Simulation summary

With AM05+U, we obtain for Pb2Ti4O9F2 in C2/m a V/N of 13 Å³/atom. Calculations on RuAg2S2F4 in C2/m with DFT-LDA yield a V/N of 14 Å³/atom. With r²SCAN, we obtain for V3Al in P4/mmm a V/N of 14 Å³/atom. Calculations on Li2YLuF8 in I-4 with PET-MAD-S 1.6+D3(BJ) (machine-learned potential) yield a V/N of 12 Å³/atom.